trigonal AlGaB₂N₄ in #156 was studied in LDA, where its density of states within about 0.2 eV of the Fermi level equals 0.343 states/eV per atom.
tetragonal BiAg₂SrP in #107 was studied in PET-OMat-S (machine-learned potential), where its elastic constant C44 equals 16.99 GPa, its Poisson's ratio (Hill average) equals 0.345, its longitudinal speed of sound in a polycrystal equals 3.101 km/s, its transverse speed of sound in a polycrystal equals 1.508 km/s and its elastic Debye temperature equals 173.1 K.